r2SCAN meta-GGA run on triclinic BiCuS (P1) finished: NN Cu–S separation = 2.25 Å, NN Bi–S separation = 2.65 Å
r2SCAN meta-GGA run on monoclinic K2Cu2ThS4 (C2/m) finished: NN Cu–S separation = 2.35 Å, NN Th–S separation = 2.78 Å, NN K–S separation = 3.19 Å
r2SCAN meta-GGA run on tetragonal CsZn4As3 (P4/mmm) finished: NN Zn–As separation = 2.49 Å, NN Cs–As separation = 3.78 Å
r2SCAN meta-GGA run on LiInSi2O6 clinopyroxene finished: NN Si–O separation = 1.60 Å, NN Li–O separation = 1.99 Å, NN In–O separation = 2.09 Å
r²SCAN+rVV10 run on Cs5Nb2S4Br9 (Immm) finished: nearest-neighbour spacing d(S–S) = 2.01 Å, NN Nb–S separation = 2.50 Å, NN Nb–Br separation = 2.70 Å, NN Cs–Br separation = 3.49 Å
r2SCAN meta-GGA run on HPC-Bi2O3 finished: NN Bi–O separation = 2.13 Å
r2SCAN meta-GGA run on α-BeSO4 finished: NN S–O separation = 1.47 Å, NN Be–O separation = 1.62 Å
r2SCAN meta-GGA run on tetragonal Y2BiO2 (I4/mmm) finished: NN Y–O separation = 2.22 Å, NN Y–Bi separation = 3.56 Å
r²SCAN+U run on rhombohedral Ni2InTaO6 (R3) finished: NN Ta–O separation = 1.93 Å, NN Ni–O separation = 2.02 Å, NN In–O separation = 2.09 Å
r2SCAN meta-GGA run on tetragonal NaBH4 (P42/nmc) finished: NN B–H separation = 1.22 Å, NN Na–H separation = 2.42 Å
r2SCAN meta-GGA run on rhombohedral Tm6ReO12 (R-3) finished: NN Re–O separation = 1.93 Å, NN Tm–O separation = 2.15 Å
r2SCAN meta-GGA run on orthorhombic MgPd3O6 (Cmmm) finished: NN Pd–O separation = 1.95 Å, NN Mg–O separation = 2.15 Å